Calculated properties

Zn4SeTeS2 (space group Cm) was studied in PBEsol, where its mean distance from Te to its 4 nearest neighbours equals 2.560 Å and its mean distance from S to its 4 nearest neighbours equals 2.362 Å.

Within r2SCAN, a (110) film of YAlSi (about 7 Å thick (on the ordered crystal's own axes)) is found to have a work function of 3.93 eV.

Within r2SCAN, the (110) cubic ScZrRh2 surface (space group Fm-3m) (thickness t = 9.1 Å) is found to have a surface energy of 1.52 J/m2.

Within PET-OMat-S (machine-learned potential), Mg2MnGaN4 (space group Pmn21) is found to have a bulk modulus of 134 GPa.

monoclinic Sc2Ni3Sn2 (space group Cm) was studied in BEEF-vdW, where its density of states within about 0.4 eV of the Fermi level equals 0.691 states/eV per atom.

Within SG4, trigonal Fr4K2I3Cl3 (space group P-3m1) is found to have a bulk modulus of 11 GPa.

La3Cu (space group Imm2) was studied in PBEsol, where its volume equals 28.2 Å³/atom.

A substitutional Zr impurity in bcc Mo (substituted fraction x = 1/32) was studied in r2SCAN+D3(BJ), where its density of states within about 0.4 eV of the Fermi level equals 0.588 states/eV per atom.

Within r2SCAN, the (010) monoclinic InBiS2 surface (space group C2/m) (thickness t = 5.6 Å) is found to have an electron affinity of 4.47 eV.

Within mTASK, orthorhombic VBr2I (space group Cmcm) is found to have a density of states within about 0.4 eV of the Fermi level of 0.317 states/eV per atom, a spin polarisation near the Fermi level of 99.26 % and a largest spin moment on one atom of 2.237 μB.

La substituting for Y in cubic YSc7 (space group Fm-3m) (substituted fraction x = 1/4) was studied in HSE06, where its substitution energy equals 0.08 eV.

Ag substituting for Pd (next to 4 Al and 8 Pd) in tetragonal TaPd6Al (space group P4/mmm) (substituted fraction x = 1/24) was studied in rMS-RPBEl (remark: doubtful: it includes the strain energy of another functional's geometry), where its substitution energy equals 0.91 eV.

Within PBEsol, the neutral Se vacancy in cubic Au3VSe4 (space group P-43m) (32-atom supercell, elemental reference states) is found to have a formation energy of 1.52 eV.

Within r2SCAN, a (001) surface slab of Hf2CoNi6 (slab thickness of about 12 Å, indexed in the ordered cell, Ni atoms nearest the surface replaced with Pt) is found to have a net magnetic moment of 0.28 μB/atom.

Hg substituting for Ag in monoclinic AgZnGaS3 (space group Cm) (substituted fraction x = 1/6) was studied in r2SCAN, where its lattice constant a equals 13.02 Å, its lattice constant b equals 3.809 Å, its lattice constant c equals 5.703 Å, its mean distance from the doped site to its 4 nearest neighbours equals 2.702 Å and its change in volume per atom equals 1.580 %.

Within rev-vdW-DF2, the (100) tetragonal CaAu2GaAl surface (space group P4/nmm) (thickness t = 6.5 Å) (remark: doubtful: it includes the strain energy of another functional's geometry) is found to have a surface energy of 1.06 J/m2.

Within PBEsol, Cu substituting for Ag in SrAg2GaGe (space group I4mm) (1 in 10) is found to have a substitution energy of 0.10 eV.

P substituting for O (next to 1 Ru) in layered perovskite Sr2RuO4 (substituted fraction x = 1/20) was studied in HSE06, where its substitution energy equals 5.20 eV.

A neutral Ca vacancy (site 1 of 3) in SrCa5Ag6 (space group P2/m) (24-atom cell) was studied in BEEF-vdW, where its density of states within about 0.4 eV of the Fermi level equals 0.624 states/eV per atom.

Mo substituting for Zr in monoclinic Al4Zr2C5 (space group C2/m) (substituted fraction x = 1/6) was studied in r2SCAN, where its substitution energy equals 2.39 eV.

Within r2SCAN, MgHfCuZn (space group F-43m) is found to have a lattice constant a of 6.384 Å, a density of 8.467 g/cm³, a mean distance to the nearest neighbour of 2.764 Å and a mean distance from Cu to its 8 nearest neighbours of 2.764 Å.

Within HSE06, a two-dimensional structure of monoclinic HgPH3 (space group P21/m) (3 layers thick) is found to have a calculated smallest direct gap of 3.085 eV.

Sn substituting for Ga (site 3 of 3) in monoclinic InGa4Al3P8 (space group Pm) (substituted fraction x = 1/8) was studied in HSE06, where its calculated widest gap near the Fermi level equals 1.879 eV and its calculated gap between filled and empty levels equals 0.000 eV.

Within PET-OMat-S (machine-learned potential), Ca2BiSb (space group R3m) is found to have a lowest optical phonon at the zone centre (negative if imaginary) of 68.09 cm⁻¹.